formula; space group; case; functional; remark; result
Ca-La-Au-Sn compound CaLaAuSn; F-43m, #216; antimony on the tin site, substitution level 1/8; r2SCAN+rVV10; doubtful; net spin moment of the cell 1 μB
Rb2TeSe2; Cc; neutral Te vacancy, 30-atom cell; r²SCAN; -; "net spin moment of the cell 2 μB; largest spin moment on one atom 0.208 μB"
cesium vanadium bromide (Cs2VBr6); Fm-3m, #225; indium on the vanadium site, substitution level 1/4; HLE16; -; "net spin moment of the cell 2 μB; largest spin moment on one atom 1.788 μB"
Ag2AsO6V; P-1, #2; germanium on the arsenic site, substitution level 1/4; GGA-PBEsol; doubtful: the moment doesn't fit the electron count, so bands are partly filled on this k-mesh; "net spin moment of the cell 0.570 μB; largest spin moment on one atom 0.081 μB"
orthorhombic perovskite O3PbZr; Pbam, #55; silver on the lead site (8-fold site), substitution level 1/8; r²SCAN; -; "net spin moment of the cell 1 μB; largest spin moment on one atom 0.168 μB"
magnesium cadmium zinc telluride (MgCdZn2Te4); P3m1, #156; bismuth on the tellurium site (next to 4 Zn), substitution level 1/16; r²SCAN; doubtful: the moment doesn't fit the electron count, so bands are partly filled on this k-mesh; "net spin moment of the cell 0.778 μB; largest spin moment on one atom 0.181 μB"
Ca2Cl2NiO10Te4; P-1, #2; neutral tellurium monovacancy (3-fold site), 38-atom host supercell; GGA-PBEsol; -; "net spin moment of the cell 4 μB; largest spin moment on one atom 0.887 μB"
cubic perovskite F3KV; -; strontium on the potassium site, substitution level 1/8; vdW-DF-C09; not the ground state; "net spin moment of the cell 24.93 μB; largest spin moment on one atom 2.748 μB"
K4AuCl3; Pm-3m; Te substituting for Cl, 1 in 12; GGA-PBEsol; -; "net spin moment of the cell 1 μB; largest spin moment on one atom 0.645 μB"
Fe2CrO5; C2/c; neutral O vacancy (next to 1 Cr and 3 Fe), 48-atom cell; HISS; doubtful: the cells may be in different spin or electronic states, so their differences needn't come from the stated change; "net spin moment of the cell 0.000 μB; largest spin moment on one atom 2.565 μB"
Fe3Co5; P3m1; Au substituting for Co (site 1 of 5), 20% Au; HSE; doubtful; net spin moment of the cell 17.51 μB
cesium silver niobium selenide (Cs2AgNbSe4); C2/c, #15; antimony on the selenium site, substitution level 1/16; r²SCAN; -; "net spin moment of the cell 1 μB; largest spin moment on one atom 0.332 μB"
potassium rhodium oxide (KRhO2); R-3m, #166; nitrogen on the oxygen site, dopant: N, 25%; LAK; -; "net spin moment of the cell 1 μB; largest spin moment on one atom 0.451 μB"
SiN2; Pa-3; Cd substituting for Si, 1 in 16; TASK; -; "net spin moment of the cell 2 μB; largest spin moment on one atom 0.236 μB"
titanium vanadium molybdenum oxide (TiV2MoO10); P4, #75; neutral oxygen monovacancy (next to 1 Mo), 28-atom host supercell; r²SCAN; -; net spin moment of the cell 2 μB
rubidium barium bromide (RbBaBr3); Pmmn, #59; strontium on the rubidium site, substitution level 1/6; r2SCAN+rVV10; -; "net spin moment of the cell 1 μB; largest spin moment on one atom 0.055 μB"
thallium cobalt chloride (Tl3CoCl5); I4/mcm, #140; rubidium on the thallium site (8-fold site), substitution level 1/12; GGA-PBEsol; doubtful: it relaxed to a cell whose proportions differ from the given one's by over 8%; "net spin moment of the cell 12 μB; largest spin moment on one atom 2.340 μB"
magnesium cadmium zinc oxide (MgCdZnO3); P63mc, #186; neutral zinc monovacancy, 48-atom host supercell; r²SCAN; -; "net spin moment of the cell 1.986 μB; largest spin moment on one atom 0.500 μB"
potassium lithium zinc oxide (KLiZnO2); C2/m, #12; iron on the zinc site, substitution level 1/6; PBEsol+SOC; -; "net spin moment of the cell 4.013 μB; largest spin moment on one atom 3.345 μB; largest orbital moment on one atom, in size 0.129 μB"
indium manganese titanium sulfide (InMnTiS3); Cmcm, #63; neutral indium antisite on the titanium site, 36-atom host supercell; HSE; "not the ground state; doubtful"; "net spin moment of the cell 22.34 μB; largest spin moment on one atom 4.001 μB"
CrFLi2O2; P-3m1, #164; cobalt on the lithium site, substitution level 1/8; r2SCAN+rVV10; not the ground state; "net spin moment of the cell 14 μB; largest spin moment on one atom 2.560 μB"
O2Si; P21/c, #14; boron on the silicon site (site 3 of 4), substitution level 1/16; TASK; -; "net spin moment of the cell 0.999 μB; largest spin moment on one atom 0.336 μB"
rubidium sodium arsenide (RbNa5As2); Immm, #71; neutral sodium monovacancy (2-fold site), 32-atom host supercell; r²SCAN; doubtful; net spin moment of the cell 1 μB
strontium silver vanadium oxide (SrAgVO4); P21/m, #11; zinc on the silver site, substitution level 1/4; r²SCAN; doubtful: it relaxed to a cell whose proportions differ from the given one's by over 8%; "net spin moment of the cell 1 μB; largest spin moment on one atom 0.627 μB"